Relaxed structures from a DFT study of N on Si's site at the Si core of the 90° Shockley partial in SiC (F-43m)

They can include metastable forms and reference structures, such as a clean host or a free molecule. Learned potentials proposed many of the starting structures, and made any amorphous part.

The defect in the dipole's cell (C288NSi287, charge +1), relaxed in r2SCAN:
576
Lattice="15.0888 -15.1411 0.0158 16.9147 15.1411 -0.0209 0 0 12.3218" pbc="T T T"
C 12.054 -10.415 0.012
Si 13.836 -9.779 0.01
C 8.442 -7.882 0.021
C 13.822 -7.883 0.009
Si 15.607 -7.255 0.006
Si 10.238 -7.241 0.009
C 15.643 -5.364 0.006
Si 22.701 -4.789 0.017
Si 6.612 -4.689 0.017
Si 12.086 -4.72 0.006
C 22.755 -2.903 0.02
C 27.85 -2.922 0.005
C 6.554 -2.789 0.013
C 12.181 -2.821 0.003
Si 2.896 -2.195 0.011
Si 14.022 -2.206 0.001
Si 8.364 -2.135 0.029
C 2.665 -0.305 0.006
Si 6.166 0.374 0.003
Si 10.907 0.465 0.029
C 27.271 2.156 0.005
Si 29.047 2.828 -0.007
C 12.831 4.737 -0.004
C 18.144 4.732 -0.003
C 23.546 4.682 0.029
Si 25.35 5.329 0.007
Si 14.61 5.365 -0.004
Si 19.946 5.355 0.003
C 9.337 7.217 -0.011
C 14.625 7.243 0.001
C 19.966 7.255 0.002
Si 11.099 7.839 0.013
Si 16.396 7.883 -0.003
Si 21.758 7.89 0.009
C 11.082 9.704 0.042
C 16.366 9.772 -0.006
C 21.741 9.796 0.001
Si 12.828 10.349 0.002
Si 18.134 10.41 -0.007
C 18.047 12.301 -0.015
Si 23.542 2.755 0.064
Si 24.526 -2.326 0.167
C 7.958 -0.335 0.203
C 25.059 -0.502 0.605
C 26.596 -0.496 1.314
C 13.058 -12.936 1.545
Si 14.819 -12.297 1.547
C 14.739 -10.407 1.548
C 20.03 -10.369 1.522
Si 16.505 -9.771 1.544
C 16.49 -7.884 1.544
C 21.78 -7.898 1.521
Si 23.547 -7.301 1.54
Si 18.26 -7.249 1.539
C 18.291 -5.368 1.541
Si 20.067 -4.753 1.539
Si 9.372 -4.683 1.537
Si 14.77 -4.732 1.546
C 20.148 -2.869 1.536
C 9.428 -2.769 1.509
C 14.872 -2.838 1.545
Si 21.924 -2.273 1.549
Si 11.305 -2.186 1.534
Si 16.691 -2.207 1.536
C 22.169 -0.383 1.486
C 11.616 -0.293 1.546
C 16.918 -0.319 1.519
Si 3.495 0.347 1.547
Si 13.45 0.339 1.534
Si 18.752 0.311 1.493
Si 30.187 0.311 1.506
C 3.265 2.23 1.529
C 13.609 2.217 1.528
C 18.949 2.198 1.523
C 8.415 2.324 1.527
Si 15.407 2.849 1.531
Si 20.789 2.804 1.53
Si 4.981 2.907 1.512
Si 10.176 2.922 1.545
C 15.479 4.732 1.535
C 20.841 4.709 1.541
C 26.243 4.665 1.541
C 10.206 4.768 1.532
Si 6.698 5.382 1.486
Si 11.975 5.37 1.542
Si 17.266 5.367 1.536
C 17.287 7.258 1.538
Si 13.744 7.868 1.544
Si 19.071 7.891 1.539
C 13.716 9.745 1.545
C 19.047 9.789 1.536
Si 15.466 10.394 1.535
Si 20.828 10.433 1.539
C 15.38 12.28 1.522
Si 17.121 12.93 1.522
C 16.91 14.822 1.508
Si 11.13 -9.806 1.554
C 11.128 -7.886 1.553
Si 12.928 -7.256 1.551
Si 7.543 -7.235 1.564
C 23.544 -5.453 1.552
C 12.963 -5.352 1.552
C 7.553 -5.301 1.557
Si 25.294 -4.842 1.62
C 3.842 -2.809 1.56
Si 26.97 -2.332 1.552
Si 5.629 -2.138 1.567
C 5.347 -0.249 1.577
Si 8.488 0.512 1.618
Si 26.27 2.725 1.552
Si 22.651 5.327 1.568
C 11.983 7.231 1.551
C 22.666 7.251 1.552
C 25.267 -2.999 1.711
C 24.382 2.106 1.655
Si 23.919 0.231 1.866
C 29.293 -0.336 3.009
Si 21.335 0.268 3.015
Si 27.41 0.264 2.961
Si 7.55 2.995 3.048
C 7.57 4.827 3.044
C 15.719 -12.926 3.086
Si 17.464 -12.284 3.087
C 12.051 -10.422 3.092
C 17.395 -10.401 3.083
Si 13.834 -9.783 3.088
Si 19.147 -9.756 3.074
C 8.441 -7.887 3.102
C 13.822 -7.886 3.089
C 19.132 -7.886 3.076
Si 15.606 -7.256 3.085
Si 20.895 -7.275 3.067
Si 10.237 -7.24 3.096
C 15.643 -5.365 3.085
C 20.905 -5.418 3.076
C 10.26 -5.316 3.094
Si 22.671 -4.847 3.085
Si 12.079 -4.711 3.094
Si 17.43 -4.735 3.08
Si 6.657 -4.643 3.101
C 22.677 -3.021 3.084
C 27.855 -2.903 3.099
C 12.159 -2.804 3.098
C 17.53 -2.847 3.077
C 6.661 -2.665 3.102
Si 2.879 -2.196 3.088
Si 14.014 -2.199 3.087
Si 19.323 -2.224 3.073
Si 8.61 -2.138 3.076
C 2.642 -0.304 3.078
C 9.169 -0.309 3.085
C 14.247 -0.31 3.087
C 19.536 -0.335 3.052
Si 0.836 0.324 3.066
Si 16.081 0.325 3.07
Si 10.887 0.358 3.134
C 11.012 2.236 3.07
C 16.267 2.21 3.067
C 21.652 2.156 3.093
C 27.247 2.162 3.064
C 5.813 2.365 3.071
Si 18.077 2.841 3.067
Si 29.036 2.818 3.06
Si 12.785 2.86 3.08
C 12.84 4.734 3.079
C 18.151 4.734 3.074
C 23.543 4.68 3.129
Si 25.35 5.325 3.089
Si 9.337 5.404 3.068
Si 14.614 5.364 3.079
Si 19.952 5.357 3.08
C 14.627 7.244 3.081
C 9.339 7.252 3.075
C 19.975 7.264 3.079
Si 11.108 7.847 3.097
Si 16.396 7.883 3.079
Si 21.771 7.904 3.087
C 11.094 9.698 3.125
C 16.364 9.771 3.075
C 21.767 9.83 3.08
Si 12.831 10.358 3.091
Si 18.13 10.408 3.074
C 18.037 12.297 3.064
Si 14.474 12.916 3.054
Si 6.012 0.519 3.173
Si 23.531 2.755 3.184
Si 24.359 -2.349 3.264
C 23.844 -0.514 3.729
Si 8.122 0.529 4.322
C 22.301 -0.503 4.4
C 26.74 -0.38 4.546
C 13.043 -12.939 4.623
Si 14.812 -12.301 4.627
C 14.736 -10.41 4.629
C 20.024 -10.354 4.626
Si 11.149 -9.782 4.635
Si 16.503 -9.773 4.625
C 11.139 -7.873 4.636
C 16.488 -7.886 4.624
C 21.774 -7.864 4.614
Si 18.258 -7.252 4.618
Si 23.546 -7.277 4.63
Si 7.543 -7.236 4.642
Si 12.934 -7.25 4.63
C 12.969 -5.35 4.63
C 18.287 -5.374 4.62
C 23.547 -5.425 4.639
C 7.552 -5.302 4.643
Si 20.061 -4.766 4.617
Si 9.367 -4.674 4.647
Si 14.773 -4.73 4.626
C 20.134 -2.892 4.616
C 3.821 -2.826 4.626
C 14.876 -2.837 4.624
Si 21.907 -2.33 4.607
Si 26.966 -2.272 4.63
Si 16.691 -2.205 4.618
Si 5.589 -2.144 4.633
C 16.91 -0.317 4.612
Si 3.433 0.343 4.635
Si 18.728 0.316 4.597
Si 30.165 0.31 4.571
C 3.251 2.233 4.618
C 13.637 2.22 4.616
C 18.936 2.205 4.612
C 8.427 2.341 4.552
Si 15.42 2.849 4.613
Si 20.769 2.819 4.618
Si 26.341 2.805 4.638
Si 4.965 2.922 4.619
Si 10.191 2.916 4.602
C 15.49 4.735 4.616
C 20.834 4.72 4.625
C 26.279 4.71 4.624
C 10.211 4.774 4.602
Si 22.644 5.339 4.649
Si 6.685 5.426 4.589
Si 11.982 5.376 4.622
Si 17.272 5.367 4.616
C 11.988 7.238 4.633
C 17.29 7.257 4.618
C 22.663 7.258 4.633
Si 13.749 7.87 4.624
Si 19.071 7.888 4.62
C 13.721 9.743 4.625
C 19.043 9.783 4.614
Si 15.468 10.398 4.614
Si 20.821 10.424 4.617
C 15.38 12.288 4.601
Si 17.122 12.933 4.602
C 16.909 14.826 4.585
Si 25.304 -4.824 4.679
C 25.283 -2.973 4.736
C 9.412 -2.749 4.662
Si 11.303 -2.16 4.664
C 5.192 -0.272 4.662
C 11.616 -0.275 4.702
Si 13.441 0.338 4.653
C 24.557 2.141 4.74
Si 24.991 0.258 4.951
C 7.794 -0.282 5.955
Si 21.508 0.26 6.044
Si 19.335 -2.221 6.149
Si 8.32 -2.13 6.12
C 19.622 -0.338 6.097
C 29.373 -0.338 6.127
Si 27.575 0.263 6.081
C 21.684 2.158 6.135
C 5.868 2.271 6.137
C 11.077 2.35 6.141
Si 7.572 2.969 6.087
C 7.569 4.815 6.114
Si 9.338 5.401 6.138
C 18.045 12.304 6.147
Si 14.48 12.909 6.143
C 15.714 -12.926 6.171
Si 17.458 -12.282 6.171
C 12.055 -10.415 6.175
C 17.394 -10.395 6.166
Si 13.837 -9.779 6.172
Si 19.142 -9.735 6.159
C 8.442 -7.88 6.184
C 13.824 -7.883 6.171
C 19.136 -7.864 6.16
Si 15.608 -7.254 6.167
Si 10.239 -7.237 6.179
Si 20.903 -7.244 6.157
C 15.644 -5.362 6.166
C 20.927 -5.375 6.163
C 10.268 -5.316 6.179
Si 22.702 -4.784 6.179
Si 6.604 -4.693 6.18
Si 12.089 -4.716 6.174
Si 17.432 -4.733 6.161
C 22.755 -2.899 6.181
C 27.853 -2.915 6.166
C 6.533 -2.799 6.178
C 12.189 -2.823 6.176
C 17.534 -2.843 6.158
Si 2.891 -2.192 6.176
Si 14.028 -2.2 6.169
C 2.658 -0.302 6.198
C 14.277 -0.315 6.176
Si 0.833 0.325 6.167
Si 16.081 0.324 6.156
Si 6.047 0.377 6.177
C 16.27 2.211 6.156
C 27.271 2.157 6.167
Si 18.074 2.844 6.153
Si 23.542 2.756 6.225
Si 29.048 2.829 6.156
Si 12.827 2.903 6.153
C 18.149 4.734 6.159
C 23.547 4.682 6.19
C 12.866 4.767 6.159
Si 25.351 5.33 6.168
Si 14.629 5.382 6.159
Si 19.947 5.356 6.165
C 9.34 7.25 6.151
C 14.638 7.257 6.163
C 19.967 7.255 6.163
Si 11.105 7.857 6.175
Si 16.403 7.891 6.158
Si 21.757 7.889 6.17
C 11.085 9.718 6.204
C 16.37 9.778 6.155
C 21.736 9.793 6.161
Si 12.833 10.358 6.163
Si 18.135 10.413 6.154
Si 24.527 -2.323 6.329
Si 10.905 0.505 6.276
C 25.06 -0.5 6.766
Si 8.8 0.544 7.258
C 26.596 -0.494 7.476
C 22.168 -0.382 7.647
C 8.451 2.352 7.572
C 13.059 -12.936 7.709
Si 14.82 -12.296 7.713
C 14.74 -10.406 7.711
C 20.027 -10.36 7.686
Si 11.131 -9.804 7.717
Si 16.506 -9.77 7.708
C 11.129 -7.884 7.717
C 16.491 -7.883 7.706
C 21.774 -7.873 7.692
Si 12.93 -7.256 7.713
Si 23.545 -7.29 7.705
Si 7.546 -7.228 7.725
Si 18.261 -7.247 7.703
C 12.967 -5.354 7.715
C 18.292 -5.366 7.702
C 23.544 -5.444 7.716
C 7.553 -5.29 7.717
Si 20.067 -4.751 7.704
Si 14.772 -4.732 7.709
Si 9.361 -4.634 7.699
C 20.148 -2.868 7.698
C 3.843 -2.802 7.72
C 14.876 -2.839 7.71
C 9.395 -2.665 7.665
Si 21.925 -2.272 7.711
Si 26.971 -2.329 7.714
Si 16.694 -2.205 7.699
Si 5.628 -2.134 7.742
Si 11.321 -2.149 7.699
C 16.928 -0.318 7.686
Si 13.463 0.329 7.725
Si 18.756 0.311 7.657
Si 30.188 0.312 7.673
Si 3.522 0.356 7.74
C 3.265 2.234 7.692
C 13.635 2.217 7.697
C 18.952 2.2 7.687
Si 26.27 2.726 7.713
Si 15.417 2.85 7.697
Si 20.791 2.805 7.693
Si 4.979 2.914 7.672
Si 10.195 2.964 7.655
C 15.489 4.736 7.699
C 20.843 4.711 7.703
C 26.243 4.667 7.702
C 10.218 4.805 7.684
Si 22.653 5.329 7.729
Si 6.688 5.416 7.658
Si 11.987 5.387 7.695
Si 17.271 5.37 7.699
C 11.99 7.246 7.711
C 17.29 7.261 7.7
C 22.668 7.255 7.713
Si 13.75 7.876 7.703
Si 19.073 7.894 7.701
C 13.719 9.751 7.707
C 19.049 9.792 7.698
Si 15.469 10.398 7.696
Si 20.83 10.436 7.699
C 15.383 12.283 7.685
Si 17.123 12.933 7.686
C 16.912 14.824 7.682
Si 25.295 -4.837 7.783
C 11.692 -0.296 7.763
C 5.417 -0.232 7.808
C 24.382 2.107 7.817
C 25.267 -2.995 7.874
Si 23.92 0.232 8.027
C 8.877 -0.1 9.087
Si 27.408 0.264 9.123
Si 7.575 2.952 9.117
C 17.397 -10.4 9.247
Si 19.148 -9.756 9.239
C 19.132 -7.886 9.241
Si 15.607 -7.257 9.247
Si 20.896 -7.274 9.239
C 15.645 -5.366 9.246
C 20.905 -5.417 9.244
C 10.254 -5.289 9.249
Si 17.431 -4.735 9.243
C 22.677 -3.021 9.248
C 17.532 -2.847 9.24
Si 19.324 -2.223 9.236
Si 8.542 -2.026 9.241
C 19.54 -0.335 9.215
C 29.289 -0.337 9.171
Si 0.85 0.325 9.237
Si 16.094 0.323 9.241
Si 21.338 0.268 9.177
Si 10.766 0.379 9.239
C 11.002 2.241 9.191
C 16.269 2.21 9.237
C 27.246 2.163 9.226
C 5.826 2.37 9.22
Si 18.078 2.841 9.232
Si 29.036 2.818 9.222
Si 12.775 2.856 9.222
C 12.835 4.731 9.235
C 18.152 4.735 9.237
C 7.573 4.804 9.183
Si 25.351 5.328 9.25
Si 9.33 5.395 9.218
Si 14.611 5.363 9.237
Si 19.953 5.359 9.242
C 9.338 7.247 9.237
C 14.626 7.243 9.242
C 19.976 7.266 9.241
Si 16.396 7.884 9.239
Si 21.772 7.906 9.248
C 16.366 9.772 9.237
C 21.768 9.832 9.24
Si 18.133 10.41 9.236
C 18.044 12.301 9.227
Si 14.473 12.916 9.216
C 15.726 -12.926 9.251
Si 17.472 -12.283 9.253
C 12.051 -10.422 9.253
Si 13.835 -9.783 9.25
C 8.442 -7.881 9.262
C 13.823 -7.887 9.25
Si 10.234 -7.226 9.253
Si 22.671 -4.847 9.25
Si 12.08 -4.707 9.253
Si 6.656 -4.639 9.261
C 27.855 -2.905 9.261
C 12.16 -2.809 9.259
C 6.649 -2.678 9.262
Si 2.889 -2.193 9.255
Si 14.018 -2.199 9.251
C 2.67 -0.301 9.258
C 14.277 -0.313 9.264
C 21.653 2.157 9.256
Si 23.531 2.757 9.346
C 23.544 4.682 9.29
Si 11.105 7.844 9.256
C 11.093 9.695 9.287
Si 12.83 10.356 9.252
Si 24.359 -2.349 9.426
Si 6.183 0.576 9.382
C 23.844 -0.515 9.891
N 7.939 0.737 9.905
C 22.302 -0.503 10.563
C 8.363 2.129 10.573
C 26.738 -0.383 10.707
Si 30.164 0.308 10.73
Si 10.12 2.83 10.7
Si 6.702 5.386 10.741
C 16.905 14.823 10.742
C 13.044 -12.939 10.783
Si 14.814 -12.301 10.788
C 14.736 -10.41 10.79
C 20.031 -10.36 10.788
Si 11.149 -9.781 10.793
Si 16.503 -9.773 10.787
C 11.138 -7.871 10.79
C 16.488 -7.887 10.787
C 21.781 -7.892 10.779
Si 12.934 -7.25 10.789
Si 18.257 -7.253 10.781
Si 23.547 -7.291 10.793
Si 7.544 -7.232 10.803
C 12.97 -5.352 10.788
C 18.286 -5.375 10.783
C 23.546 -5.435 10.802
C 7.552 -5.298 10.801
Si 20.061 -4.767 10.781
Si 25.303 -4.83 10.841
Si 14.774 -4.733 10.786
Si 9.357 -4.648 10.798
C 20.135 -2.893 10.779
C 3.838 -2.815 10.79
C 14.879 -2.842 10.785
C 9.39 -2.697 10.811
Si 21.907 -2.33 10.769
Si 26.964 -2.275 10.791
Si 11.28 -2.173 10.807
Si 16.694 -2.207 10.78
Si 5.619 -2.143 10.788
C 5.33 -0.261 10.806
C 11.536 -0.283 10.807
C 16.921 -0.32 10.779
Si 3.505 0.345 10.796
Si 13.427 0.34 10.787
Si 18.733 0.315 10.761
C 3.274 2.232 10.779
C 13.603 2.216 10.775
C 18.938 2.204 10.775
Si 15.406 2.847 10.773
Si 20.77 2.819 10.78
Si 26.34 2.806 10.798
Si 4.988 2.92 10.775
C 10.174 4.71 10.753
C 15.479 4.731 10.778
C 20.835 4.72 10.787
C 26.279 4.711 10.785
Si 11.955 5.342 10.773
Si 22.645 5.341 10.811
Si 17.267 5.365 10.777
C 11.973 7.212 10.792
C 17.287 7.256 10.779
C 22.664 7.261 10.794
Si 13.739 7.856 10.783
Si 19.071 7.889 10.781
C 13.716 9.732 10.786
C 19.047 9.786 10.776
Si 15.465 10.393 10.775
Si 20.828 10.43 10.779
C 15.378 12.284 10.762
Si 17.121 12.931 10.763
C 25.281 -2.978 10.898
C 24.557 2.141 10.901
Si 24.991 0.257 11.113
Si 21.51 0.259 12.206
Si 27.573 0.261 12.24
Si 7.592 2.835 12.222
C 15.72 -12.927 12.327
Si 17.466 -12.284 12.328
C 17.397 -10.397 12.325
Si 19.146 -9.739 12.318
C 19.136 -7.868 12.321
Si 20.907 -7.258 12.315
C 20.928 -5.384 12.323
C 10.268 -5.323 12.323
Si 17.431 -4.734 12.323
C 17.534 -2.845 12.32
Si 19.335 -2.222 12.311
C 14.255 -0.317 12.318
C 19.625 -0.338 12.26
C 29.37 -0.342 12.285
Si 0.838 0.323 12.312
Si 16.075 0.321 12.309
C 5.872 2.246 12.306
C 16.257 2.208 12.314
C 21.685 2.157 12.296
C 10.972 2.283 12.298
Si 18.069 2.842 12.312
Si 12.777 2.875 12.31
C 7.59 4.72 12.26
Si 9.334 5.359 12.295
Si 14.477 12.905 12.303
